Calculated properties

transition-state theory on optB88-vdW//r2SCAN+rVV10 (no better than guessing on published processes) gives the initial uptake of bis(ethylbenzene)molybdenum after the inhibitor bis(dimethylamino)dimethylsilane (100 Pa; a layer with a one-molecule gap in each cell wherever it stays) on uncovered TiN(100) compared with amorphous Al2O3 having an OH density of 7.2 nm⁻² (precursor at 10 Pa) (remark: r2SCAN+rVV10 missed its lab check on sticking probabilities; first steps on ideal surfaces, not a film's selectivity; one patch of a glass that a learned potential made; the limits are for a further step that takes 1 s or no time; the slab has a lower form; this approach missed its lab check on selectivity; uptake on TiN(100) is rough) a lower limit of lg(r_TiN(100)/r_Al2O3) at 150 °C of 0.0 and a log10 of the TiN(100)/Al2O3 uptake rate ratio, upper limit, at 150 °C of 15.0.